First-principles data

PBEsol ΔSCF on r²SCAN+rVV10 geometries predicts that a surface Zn atom (bonded to 3 O, and to N of the adsorbate; 1.1 Å below the adsorbate-free surface's top heavy atom) beside the adsorbed product of the step O-H* + Ga(NMe2)3 → O-Ga(NMe2)2* + HNMe2 on hydroxylated wurtzite ZnO(0001), with 5.6 bridging OH per nm² (coverage 0.92 per nm²) (remark: its lab check passed, but had no case like this; the slab has an unscreened polarization field; the slab's own field lowers the top's lines by roughly 0.2 eV against the substrate's; its calibration, in a metal, may not carry over; the product may have lower forms; less sure, as electrons probably drifted into a level that the hole pulls down) has a Zn 2p3/2 binding energy (referenced to the vacuum level of the adsorbate-free surface, calibrated to one measured line) of 1024.27 eV.
r²SCAN ΔSCF on r²SCAN+rVV10 geometries predicts that a Zn atom (in C6H18SbSi2Zn; bonded to Sb, and to O of the surface) of the adsorbed product of the step O-ZnCl* + Sb(SiMe3)3 → O-Zn(Sb(SiMe3)2)* + SiMe3Cl (earlier: ZnCl2 binds at O-H and loses Cl as HCl) on α-cristobalite SiO2(101) with 4.9 single silanols per nm² (coverage 0.61 per nm²) (remark: its lab check passed, but had no case like this; its calibration, in a metal, may not carry over; the product may have lower forms; less sure, as electrons probably drifted into a level that the hole pulls down) has a Zn 2p3/2 binding energy (referenced to the vacuum level of the adsorbate-free surface, calibrated to one measured line) of 1027.87 eV.
r²SCAN ΔSCF on r²SCAN+rVV10 geometries predicts that a surface Zn atom (bonded to 4 O; 2.6 Å below the adsorbate-free surface's top heavy atom) beside intact adsorbed HF on InGaZnO4 (amorphous, 6.9 surface OH per nm²) (coverage 0.86 per nm²) (remark: its lab check passed, but had no case like this; one small patch, and a learned potential made the glass; the surface is metastable, as it has a lower form; its calibration, in a metal, may not carry over; at best metastable, as a reacted form is lower; a bond of the surface opens) has a Zn 2p3/2 binding energy (referenced to the vacuum level of the adsorbate-free surface, calibrated to one measured line) of 1026.03 eV.